Computed values

When α-niobium dioxide (130) (I4_1/a, no. 88) is calculated with r²SCAN, the E_surf is 1.25 J/m^2.
We ran r²SCAN on Pa3O (021) (Immm, no. 71) and found that its E_surf is 1.62 J/m^2.
When the (121) surface of Nb3Ni2Si (Imma) (no spin) is calculated with r²SCAN, the E_surf is 2.46 J/m^2.
When AlFeMn2Zr2 (010) (Cmcm, no. 63) is calculated with r²SCAN, the E_surf is 2.00 J/m^2.
We ran r²SCAN on SnY3N (21-30) (P6_3/mmc, no. 194) and found that its E_surf is 1.02 J/m^2.
We ran r²SCAN on Ta3Y8PbO21 (130) (C2, no. 5) and found that its E_surf is 1.17 J/m^2.
We ran r²SCAN on orthorhombic zirconium(IV) nitride (001) and found that its E_surf is 1.30 J/m^2.
We ran r2SCAN+rVV10 on HgNa6Te3 (102) (I4/mmm, no. 139) and found that its E_surf is 0.31 J/m^2.
When Ti3HfN4 (10-13) (P6_3/mmc, no. 194) is calculated with r²SCAN, the E_surf is 2.18 J/m^2.
We ran GGA-PBEsol on Hf21Sc6C25 (01-12) (R-3m, no. 166) and found that its E_surf is 1.92 J/m^2.
When Cu2SiTe2Se (021) (Cmc2_1, no. 36) is calculated with r2SCAN+rVV10 (remark: may be polar), the E_surf is 0.46 J/m^2.
We ran r²SCAN on the (010) surface of LiAlSiO4 (Pnma) and found that its E_surf is 0.98 J/m^2.
When Al2Ir3Co3 (102) (P4/mmm, no. 123) is calculated with r²SCAN, the E_surf is 2.56 J/m^2.
When the (100) surface of Cu2ZnSiS4 (P21/m) is calculated with r2SCAN+rVV10, the E_surf is 0.29 J/m^2.
We ran r²SCAN on Cu3Pt6Ti7N3 (210) (Pm-3m, no. 221) and found that its E_surf is 2.18 J/m^2.
When CoFeZr (103) (Imma, no. 74) is calculated with r²SCAN, the E_surf is 2.28 J/m^2.